Calculated properties

DFT (r2SCAN) predicts that trigonal CsRb₂BiV₂O₈ (space group #164) has a density of 4.78 g cm⁻³, an energy above the convex hull of competing phases of -8 meV per atom and a cohesion energy of 4.91 eV atom⁻¹.
DFT (r2SCAN) gives cubic LiPtAl₂ (space group #225) a density of 7.69 g cm⁻³, an energy above the convex hull of competing phases of -23 meV per atom, a cohesion energy of 4.50 eV atom⁻¹ and a DOS(E_F) of 0.23 per eV per atom.
DFT (r2SCAN) predicts that tetragonal KNa₂VO₄ (space group #121) has a density of 2.78 g cm⁻³ and a cohesion energy of 4.74 eV atom⁻¹.
DFT (r2SCAN) gives Na3Al2(PO4)3 (space group C2/c) a density of 3.08 g cm⁻³, an energy above the convex hull of competing phases of 2 meV per atom and a cohesion energy of 5.43 eV atom⁻¹.
DFT (r2SCAN) predicts that ZrTi2Si (space group I-4) has a density of 4.99 g cm⁻³, an energy above the convex hull of competing phases of 135 meV per atom, a cohesion energy of 5.43 eV atom⁻¹ and a DOS(E_F) of 0.91 per eV per atom.
DFT (PBE) gives BaRu4B4 (space group P42/n) a density of 8.17 g cm⁻³, an energy above the convex hull of competing phases of 48 meV per atom, a cohesion energy of 6.23 eV atom⁻¹ and a DOS(E_F) of 0.81 per eV per atom.
DFT (r2SCAN) gives hexagonal Cs₂Pt₃Pb₅ (space group #191) a density of 7.30 g cm⁻³, an energy above the convex hull of competing phases of 124 meV per atom, a cohesion energy of 3.48 eV atom⁻¹ and a DOS(E_F) of 1.10 per eV per atom.
DFT (r2SCAN) gives TmCu4Ag (space group F-43m) a density of 10.16 g cm⁻³, an energy above the convex hull of competing phases of -45 meV per atom and a DOS(E_F) of 0.57 per eV per atom.
Experimentally, LiBaH3 (Pm-3m) has a density of 3.756 g/cm³ (perovskite, X-ray powder diffraction). DFT (r2SCAN) predicts that LiBaH3 (space group Pm-3m) has a density of 3.83 g cm⁻³, an energy above the convex hull of competing phases of -58 meV per atom and a cohesion energy of 2.75 eV atom⁻¹.
DFT (r2SCAN) gives tetragonal LaNiSb₂ (space group #129) a density of 7.43 g cm⁻³, an energy above the convex hull of competing phases of 43 meV per atom, a cohesion energy of 4.27 eV atom⁻¹ and a DOS(E_F) of 0.66 per eV per atom.
DFT (r2SCAN) predicts that MgInAlO4 (space group P2/m) has a density of 4.91 g cm⁻³, an energy above the convex hull of competing phases of 24 meV per atom and a cohesion energy of 5.41 eV atom⁻¹.
r2SCAN+rVV10 predicts that LiBiO3 (space group C2/m) has a density of 6.66 g cm⁻³ and a cohesion energy of 3.86 eV atom⁻¹.